DFT results

| Crystal | Space group | Functional | Result |
|---|---|---|---|
| orthorhombic MoK3N3 | Cmcm | r²SCAN | V/N 19.7 A^3/atom |
| hexagonal Ga6Y2La | P6/mmm | r²SCAN | average partial charge on lanthanum by Bader partitioning 1.43 e; average partial charge on yttrium by Bader partitioning 1.66 e; average partial charge on gallium by Bader partitioning -0.79 e |
| tetragonal SnAu3Sb2 | I4/mmm | r²SCAN | N(E_F) including spin-orbit coupling 0.35 per eV per atom |
| trigonal Ag2Pt | P-3m1 | r²SCAN | formation enthalpy -0.06 eV per atom |